compound & method & distance to the closest Al atom at the energetically most favorable site [Å] & h$_{ad}$ at the global-minimum site (zero at the clean surface's outermost atom) [Å] & Bader charge in the ground-state adsorption site [e] & absolute Hirshfeld spin moment of the adatom at its most stable site [Bohr magnetons] \\
\hline
Au monomer on Al(110) & r2SCAN+rVV10 & 2.52 & 0.99 & -2.23 & 0.00 \\